BiIn2Ba (Cmcm, no. 63), gap: HSE06, wavelength: 193, period: 100, width: 30, height: 150 / r2SCAN, with independent particles / 193 nm refractive index (RI) of the film 0.79 / thin-film extinction coefficient (k) at λ = 193 nm 2.04